First-principles data

DFT-r2SCAN gives Hg3BeS4 (I-42m) a frequency of the highest polar LO mode of 512 cm^-1.
r2SCAN+U and HSE06 gives Ce2O3 (Ia-3) a frequency of the highest polar LO mode of 540 cm^-1.
r2SCAN and r2SCAN+rVV10 predicts that Tl2HgSnSe4 (I-42m) has a frequency of the highest polar LO mode of 248 cm^-1.
r2SCAN and r2SCAN+rVV10 gives BaAl2Se2S2 (Cccm) a frequency of the highest polar LO mode of 483 cm^-1.